Simulation summary

pristine α-Al2O3(1-102), surface Al atom (bonded to 5 O, and to Cl of the adsorbate; level with the adsorbate-free surface's top heavy atom) beside reacted SiMe3Cl (split into C3H9Si (on O) and Cl (on Al)), surface coverage 0.82 nm⁻² by r²SCAN ΔSCF on r²SCAN+rVV10 geometries (remark: its lab check passed, but had no case like this; its calibration, in a metal, may not carry over; other products may be lower) => core-level Al 2p3/2 binding energy (from the vacuum level of the adsorbate-free surface, calibrated to one measured line) 79.12 eV
bare Al(111), surface Al atom (bonded to 7 Al, and to O of the adsorbate; 0.3 Å above the adsorbate-free surface's top heavy atom) beside intact adsorbed RuO4, coverage 0.91 per nm² by RPBE ΔSCF on r²SCAN+rVV10 geometries (remark: its lab check passed, but had no case like this; at best metastable, as a reacted form is lower) => core-level Al 2p3/2 binding energy (from the Fermi level, calibrated to one measured line) 72.78 eV, core-level Al 2p3/2 binding-energy shift (relative to the substrate's own line) 0.13 eV
AlN(0001), with three F for every four top Al atoms, surface Al atom (bonded to 3 N and F; 1.8 Å below the adsorbate-free surface's top heavy atom) beside intact adsorbed HNMe2, coverage 1.00 per nm² by r²SCAN ΔSCF on r²SCAN+rVV10 geometries (remark: its lab check passed, but had no case like this; the slab has an unscreened polarization field; the slab's own field lowers the top's lines by roughly 0.55 eV against the substrate's; its calibration, in a metal, may not carry over; a bond of the surface opens) => core-level Al 2p3/2 binding energy (from the vacuum level of the adsorbate-free surface, calibrated to one measured line) 80.86 eV
clean RuAl(110) surface, surface Al atom (bonded to 6 Ru and 4 Al, and to 2 C and Co of the adsorbate; 0.2 Å below the adsorbate-free surface's top heavy atom) beside intact adsorbed dicobalt hexacarbonyl tert-butylacetylene, surface coverage 1.00 nm⁻² by PBEsol ΔSCF on r²SCAN+rVV10 geometries (remark: its lab check passed, but had no case like this; partly dissociated, with a bond stretched by over 18%; its calibration, in a metal, may not carry over; at best metastable, as a reacted form is lower) => core-level Al 2p3/2 binding energy (from the Fermi level, calibrated to one measured line) 72.27 eV